DFT results

| crystal | case | functional | remark | binding energy at the deepest site in the host (free gas as zero, negative if bound, median across 5 cells) [eV] |
|---|---|---|---|---|
| GeSe2 with an amorphous structure | one HCl molecule | PBE0-D3(BJ) on r²SCAN+rVV10 geometries | not checked against measurements; a learned potential made the glass; in some cells counted from a lower form of the glass | -0.49 |